First-principles data

As measured, Ca5(AsO4)3F (P63/m) has a density of 3.695 g/cm³ (svabite). At the r2SCAN meta-GGA level, Ca5(AsO4)3F (P63/m) shows a ρ_calc of 3.72 g cm⁻³, a decomposition energy ΔEd (compound minus competing phases) of -26 meV/atom and an E_coh per atom of 5.22 eV atom⁻¹.

At the r2SCAN meta-GGA level, Cu6ZnAl3 (P21/m) shows a ρ_calc of 7.01 g cm⁻³, a decomposition energy ΔEd (compound minus competing phases) of 14 meV/atom, an E_coh per atom of 3.76 eV atom⁻¹ and a total DOS at the Fermi energy of 0.25 per eV per atom.

At the r²SCAN+rVV10 level, trigonal InSb2Te (No. 164) shows a ρ_calc of 5.93 g cm⁻³, a decomposition energy ΔEd (compound minus competing phases) of 27 meV/atom, an E_coh per atom of 2.88 eV atom⁻¹ and a total DOS at the Fermi energy of 0.09 per eV per atom.

At the r2SCAN meta-GGA level, spinel magnesium scandium selenide (No. 227) shows a ρ_calc of 4.10 g cm⁻³, a decomposition energy ΔEd (compound minus competing phases) of -6 meV/atom and an E_coh per atom of 4.67 eV atom⁻¹.

At the r²SCAN+rVV10 level, hexagonal Ba3Zn2Ga4 (No. 187) shows a ρ_calc of 5.38 g cm⁻³, a decomposition energy ΔEd (compound minus competing phases) of 28 meV/atom, an E_coh per atom of 2.91 eV atom⁻¹ and a total DOS at the Fermi energy of 0.45 per eV per atom.

According to r²SCAN+U, triclinic Li2FeW2O8 (No. 2) has a ρ_calc of 6.79 g cm⁻³ and a decomposition energy ΔEd (compound minus competing phases) of -7 meV/atom.

According to r2SCAN meta-GGA, TlBrF (P4/mbm) has a ρ_calc of 6.31 g cm⁻³, a decomposition energy ΔEd (compound minus competing phases) of 28 meV/atom and an E_coh per atom of 2.79 eV atom⁻¹.

At the r2SCAN meta-GGA level, orthorhombic Mn5Ge (No. 65) shows a ρ_calc of 6.52 g cm⁻³, a decomposition energy ΔEd (compound minus competing phases) of 23 meV/atom, an E_coh per atom of 3.42 eV atom⁻¹ and a total DOS at the Fermi energy of 0.56 per eV per atom.

According to r2SCAN meta-GGA, rhombohedral LaAu8Bi3 (No. 160) has a ρ_calc of 14.81 g cm⁻³, a decomposition energy ΔEd (compound minus competing phases) of 51 meV/atom, an E_coh per atom of 3.42 eV atom⁻¹ and a total DOS at the Fermi energy of 0.23 per eV per atom.

According to r2SCAN meta-GGA, monoclinic LiTi2S4 (No. 12) has a ρ_calc of 3.04 g cm⁻³, a decomposition energy ΔEd (compound minus competing phases) of -6 meV/atom, an E_coh per atom of 4.86 eV atom⁻¹ and a total DOS at the Fermi energy of 0.44 per eV per atom.

At the r²SCAN+rVV10 level, double perovskite Sr2AlSbO6 shows a ρ_calc of 5.99 g cm⁻³, a decomposition energy ΔEd (compound minus competing phases) of -53 meV/atom and an E_coh per atom of 5.62 eV atom⁻¹.

According to r²SCAN+U, Ba2CoSi2O7 (P-421m) has a ρ_calc of 4.53 g cm⁻³ and a decomposition energy ΔEd (compound minus competing phases) of -18 meV/atom.